Computed values

SrCa2Cu (space group P4mm) / PET-OMat-S (machine-learned potential) / E_form 0.00 eV atom⁻¹
orthorhombic KCaI2Br (space group #63) / SCAN (remark: doubtful: it includes the strain energy of another functional's geometry) / E_form -2.06 eV atom⁻¹
monoclinic AuZrAsO5 (space group #15) / GGA-PBEsol / E_form -1.70 eV atom⁻¹
orthorhombic LiGaSn (space group #69) / r2SCAN meta-GGA / E_form -0.14 eV atom⁻¹
orthorhombic CsYMgSe3 (space group #63) / optB88-vdW (remark: doubtful: it includes the strain energy of another functional's geometry) / E_form -1.80 eV atom⁻¹
trigonal MnNi3Ga2 (space group #164) / MS-PBEl (remark: doubtful: it includes the strain energy of another functional's geometry) / E_form -0.40 eV atom⁻¹
HfTiSi2O8 (space group I-4m2) / HSE06 hybrid DFT / E_form -3.16 eV atom⁻¹
monoclinic NaAuBaTeSe (space group #3) / r2SCAN+rVV10 (remark: doubtful: it includes the strain energy of another functional's geometry) / E_form -1.27 eV atom⁻¹